DFT results

DFT (r2SCAN) predicts that Hf24InSi15 [Imm2] has a shear modulus of 100 GPa and an elastic modulus of 245 GPa.